Computed values

| formula | space group | case | method | remark | result |
|---|---|---|---|---|---|
| beta-Ga2O3 | C2/m | Zn on Ga's site, on the Ga site with 4 O neighbours at a mean 1.84 Å, net spin 2 μB at charge +1 and 1 μB at charge 0, in a metastable form at charge 0 | r²SCAN | one charge would lose its carrier to a band; such values missed their lab check | effective phonon energy at charge +1, +1/0 configuration coordinate 24 meV; relaxation energy in charge state 0, from the equilibrium geometry of charge state +1 0.74 eV; dimensionless Huang–Rhys coupling constant S for the defect relaxing in charge state 0 from its charge +1 geometry 19; effective phonon energy at charge 0, +1/0 configuration coordinate 30 meV; 0 K emission peak width (FWHM) for capture of a CBM electron by the +1 charge state 0.49 eV |
| diamond cubic Si | - | complex of a native silicon interstitial and a platinum substitutional, spin magnetic moments of 1 and 0 μB in charge states +1 and 0, respectively | DD-r2SCAN | it has rearranged away from the named sites; such values missed their lab check | effective phonon energy at charge +1, +1/0 configuration coordinate 24 meV; relaxation energy in charge state 0, from the equilibrium geometry of charge state +1 0.09 eV; dimensionless Huang–Rhys coupling constant S for the defect relaxing in charge state 0 from its charge +1 geometry 3.7; effective phonon energy at charge 0, +1/0 configuration coordinate 25 meV; 0 K emission peak width (FWHM) for capture of a CBM electron by the +1 charge state 0.12 eV |
| sapphire (Al2O3) | - | complex of a vacant oxygen site and nitrogen incorporated on the oxygen sublattice, spin-polarized, total moment 0 μB at charge state +3 and 1 μB at charge state +2, not the lowest-energy structure but a metastable one at charge state +2 | r²SCAN | it has rearranged away from the named sites; one vibration describes it poorly; such values missed their lab check | effective phonon energy at charge +3, +3/+2 configuration coordinate 42 meV; dimensionless Huang–Rhys coupling constant S for the defect relaxing in charge state +2 from its charge +3 geometry 82; effective phonon energy at charge +2, +3/+2 configuration coordinate 54 meV; 0 K emission peak width (FWHM) for capture of a CBM electron by the +3 charge state 0.54 eV |
| zinc-blende GaSb | F-43m | Ga on Sb's site, net spin 1 μB at charge -1 and 0 μB at charge -2 | HISS | such values missed their lab check | effective phonon energy at charge -1, -1/-2 configuration coordinate 12 meV; relaxation energy in charge state -2, from the equilibrium geometry of charge state -1 0.17 eV; dimensionless Huang–Rhys coupling constant S for the defect relaxing in charge state -2 from its charge -1 geometry 9.5; effective phonon energy at charge -2, -1/-2 configuration coordinate 18 meV; 0 K emission peak width (FWHM) for capture of a CBM electron by the -1 charge state 0.14 eV |
| cubic Y2O3 | Ia-3 | Co on Y's site, on the Y site with 6 O neighbours at a mean 2.28 Å, net spin 3 μB at charge +1 and 4 μB at charge 0, in a metastable form at charge +1 | r²SCAN | the same atoms are lower as another defect; such values missed their lab check | effective phonon energy at charge +1, +1/0 configuration coordinate 37 meV; relaxation energy in charge state 0, from the equilibrium geometry of charge state +1 1.13 eV; dimensionless Huang–Rhys coupling constant S for the defect relaxing in charge state 0 from its charge +1 geometry 32; effective phonon energy at charge 0, +1/0 configuration coordinate 30 meV; 0 K emission peak width (FWHM) for capture of a CBM electron by the +1 charge state 0.52 eV |